rev-vdW-DF2 predicts that CH<sub>3</sub>CH* on Si-terminated Mo<sub>5</sub>Si<sub>3</sub>(110) (remark: this method missed its lab check) has a formation energy with CH<sub>4</sub>(g) and H<sub>2</sub>(g) as reference states of 1.18 eV.

optB88-vdW//rev-vdW-DF2 gives SiHOC(CH3)(CHC(CH3)(O)) adsorbed on Ni/Si-terminated NiSi(010) (axes b < a < c) (remark: the same calculation in rev-vdW-DF2 missed its lab check) a ΔE<sub>form</sub> (ref. CH<sub>4</sub>(g), H<sub>2</sub>O(g), SiH<sub>4</sub>(g), H<sub>2</sub>(g)) of 2.22 eV.